monoclinic SiS$_2$ [P2$_1$/c, #14] by HSE06 => theoretical direct band gap 4.12 eV
tetragonal AuI [P4$_2$/ncm, #138] by r²SCAN+D4 => density 8.19 g/cm^3, formation energy with respect to competing phases -10 meV/atom; vs experiment: density = 8.25 g/cm³ (293 K, pycnometry)
rhombohedral Al$_2$Co$_4$FeCr [R$\bar{3}$m, #166] by r2SCAN => density 7.27 g/cm^3, formation energy with respect to competing phases 41 meV/atom, E$_{coh}$ 4.57 eV atom⁻¹, density of states at the Fermi level 0.39 per eV per atom
triclinic SnK$_2$Te$_3$ [P$\bar{1}$, #2] by HSE06 => theoretical direct band gap 2.04 eV, theoretical E$_{gap}$ with SO coupling 1.67 eV, density 3.80 g/cm^3, formation energy with respect to competing phases 6 meV/atom